First-principles data

compound & space group & experimental value & method & result \\
\hline
ZrP2S6 & P4_2/m, No. 84 & - & HSE06 & calculated band gap 2.5 eV \\
Cu20Ge19O30 & P2/m, No. 10 & - & r2SCAN & transport spin polarisation Pt (negative for minority spin) 0.0 %; plasma frequency maximized over polarization directions 4.61 eV; ρλ 27.7 10⁻¹⁶ Ω m²; product of bulk resistivity and mean free path along the most favourable axis 18.1 10⁻¹⁶ Ω m²; RMS Fermi velocity vF,rms 7.07 10⁵ m/s \\
1T-niobium(IV) sulfide & P-3m1, No. 164 & NbS2 (phase not stated): density 4.4 g/cm³ & optB86b-vdW & density 4.57 g/cm^3; DOS at EF 0.586 per eV per atom \\
OsRhAl2 & I4/mmm, No. 139 & - & r2SCAN & formation energy per atom -0.8 eV per atom \\